First-principles data

Q: What does TM give for TaV3Te8 (space group No. 166)?
A: The calculated E_gap is 0.00 eV.

Task: estimate the DFT (r2SCAN) result for TaNb3N4O4 (space group No. 5).
Answer: ρ_calc 6.097 g cm⁻³, average nearest-neighbor distance 1.941 Å, length of lattice vector a 5.538 Å, lattice constant b 10.29 Å, length of lattice vector c 5.538 Å and conventional unit-cell parameter β 90.19 °

Task: estimate the DFT (PBEsol) result for the (100) surface of LaSb2 (space group P4/nmm) (13.6 Å film).
Answer: surface energy γ 0.50 J m-2

Q: What does DFT (PBEsol) give for a (100) film of Hf2In5 (about 10 Å thick, with thallium in place of the outermost indium)?
A: The calculated E_gap is 0.00 eV.

Task: estimate the hybrid DFT (HSE06) result for a neutral F-site vacancy (2-fold site) in AgNi2GaF8 (space group No. 65) (24-atom supercell) (remark: doubtful).
Answer: calculated largest gap near EF 1.031 eV

Q: What does DFT (r2SCAN) give for SrInN (space group No. 129)?
A: The length of lattice vector a is 3.883 Å, the length of lattice vector c is 8.316 Å, the ρ_calc is 5.734 g cm⁻³, the average nearest-neighbor distance is 2.233 Å and the mean In NN distance is 2.072 Å.

Q: What does DFT (r2SCAN) give for a neutral Cd-site vacancy (site 4 of 6) in Cd6STe5 (space group No. 156) (36-atom supercell) (remark: doubtful)?
A: The net spin magnetization integrated over the cell is 0.429 μB and the largest on-site spin moment is 0.067 μB.

Task: estimate the DFT (LDA) result for Co3Ni5 (space group No. 65) (remark: doubtful: it includes the strain energy of another functional's geometry).
Answer: E_f 0.04 eV/atom

Q: What does HSEsol give for elpasolite Rb2NaTiF6?
A: The largest on-site spin moment is 0.902 μB.

Task: estimate the DFT (r2SCAN) result for Ni incorporated on the Co sublattice in TiRhCoIn (space group No. 119) (1 out of 8).
Answer: density of states within about 0.4 eV of the Fermi energy 0.428 states/eV per atom, spin polarization near EF 14.10 %, net spin magnetization integrated over the cell 0.101 μB and largest on-site spin moment 1.546 μB

Task: estimate the hybrid DFT (HSE06) result for InGa6P3As4 (space group No. 160).
Answer: calculated largest gap near EF 1.502 eV and calculated E_LUMO − E_HOMO 1.502 eV

Q: What does DFT (r2SCAN) give for RbMnVBr6 (space group No. 149)?
A: The spin polarization near EF is 100 % and the largest on-site spin moment is 4.563 μB.

Q: What does PET-OMat-S (machine-learned potential) give for Mn2AlZn (space group No. 123)?
A: The cell volume per atom is 13.2 Å3/atom.

Q: What does r²SCAN+D4 give for neutral antisite Bi on the Cu sublattice in Cs5CuBi2 (space group No. 166) (32-atom supercell)?
A: The net spin magnetization integrated over the cell is 2 μB and the largest on-site spin moment is 0.368 μB.

Task: estimate the DFT (PBEsol) result for the (010) surface of In2AlBSb4 (space group Cm) (6.4 Å film).
Answer: surface energy γ 0.45 J m-2

Task: estimate the HSEsol result for Ba3GaO5 (space group No. 140).
Answer: density of states within about 0.4 eV of the Fermi energy 0.737 states/eV per atom